Simulation summary

The 119Sn Mössbauer spectrum of tetragonal Gd$_{2}$SnH$_{2}$ [I4/mmm] was studied in r²SCAN, where its Sn Mössbauer shift δ (w.r.t. CaSnO$_{3}$ or SnO$_{2}$) equals 1.83 mm/s, its quadrupolar splitting for Sn equals -0.61 mm/s, its electric field gradient V$_{zz}$ at Sn equals 7.24 ×10²¹ V/m² and its asymmetry parameter of the electric field gradient at Sn equals 0.34.
cubic ZnBeCr$_{4}$S$_{8}$ [F$\bar{4}$3m] was studied in r²SCAN, where its average electron effective mass equals 1.00 mₑ.